Simulation summary

hexagonal Ba2CuS3 in No. 174, at 1.5 GPa; DFT (PBE) (remark: doubtful: the average over energy may be far from the value at the Fermi level itself, and can even change the other way); D(E) averaged from about 0.2 eV below to about 0.2 eV above E_F: 0.662 states/eV per atom; spin polarization around the Fermi energy: -36.38 %
NiIn2SnO6 in P-6m2; PBE+U; D(E) averaged from about 0.2 eV below to about 0.2 eV above E_F: 0.125 states/eV per atom
orthorhombic Mn2FePtNi4 in No. 25; DFT (PBEsol); D(E) averaged from about 0.2 eV below to about 0.2 eV above E_F: 1.186 states/eV per atom; spin polarization around the Fermi energy: 20.87 %; largest atomic spin magnetic moment: 3.118 Bohr magnetons
orthorhombic YHf2Nb in No. 25; DFT (r2SCAN); D(E) averaged from about 0.2 eV below to about 0.2 eV above E_F: 0.861 states/eV per atom; mean Fermi velocity ⟨v_F⟩: 3.048 10⁵ m/s
tetragonal Bi2CoNiO6 in No. 99; BLYP; D(E) averaged from about 0.2 eV below to about 0.2 eV above E_F: 0.395 states/eV per atom; spin polarization around the Fermi energy: -36.72 %; largest atomic spin magnetic moment: 0.734 Bohr magnetons
orthorhombic IrPt in No. 65; DFT (r2SCAN); D(E) averaged from about 0.2 eV below to about 0.2 eV above E_F: 1.130 states/eV per atom; mean Fermi velocity ⟨v_F⟩: 5.963 10⁵ m/s
trigonal Au3In2 in No. 164, -1% uniaxial strain along [11-20]; DFT (PBE); D(E) averaged from about 0.2 eV below to about 0.2 eV above E_F: 0.297 states/eV per atom; strain energy: 0.058 meV atom⁻¹; uniaxial stress (+ tensile, − compressive): 0.055 GPa
NbMoTi2Si4 in Pmm2; DFT (r2SCAN); D(E) averaged from about 0.2 eV below to about 0.2 eV above E_F: 0.421 states/eV per atom
Ta2Ru3Al3 in Pmmm; PBE+rVV10L; D(E) averaged from about 0.2 eV below to about 0.2 eV above E_F: 0.470 states/eV per atom
tetragonal SnGeP2 in No. 122; DFT (PBE); D(E) averaged from about 0.2 eV below to about 0.2 eV above E_F: 0.268 states/eV per atom
rhombohedral Ag2I3 in No. 167, at 3 GPa; RPBE+D3; D(E) averaged from about 0.2 eV below to about 0.2 eV above E_F: 0.966 states/eV per atom
hcp Ta in No. 194; DFT (PBE); D(E) averaged from about 0.2 eV below to about 0.2 eV above E_F: 1.293 states/eV per atom; mean Fermi velocity ⟨v_F⟩: 4.886 10⁵ m/s
cubic LuH2; rev-vdW-DF2; D(E) averaged from about 0.2 eV below to about 0.2 eV above E_F: 0.194 states/eV per atom; mean Fermi velocity ⟨v_F⟩: 7.150 10⁵ m/s
cubic Cd3GaN in No. 221; WC; D(E) averaged from about 0.2 eV below to about 0.2 eV above E_F: 0.591 states/eV per atom
cubic Laves phase Be2Ta, at 6 GPa; PW91; D(E) averaged from about 0.2 eV below to about 0.2 eV above E_F: 0.649 states/eV per atom
monoclinic NbMoSe4 in No. 8; r²SCAN+D3(BJ); D(E) averaged from about 0.2 eV below to about 0.2 eV above E_F: 0.541 states/eV per atom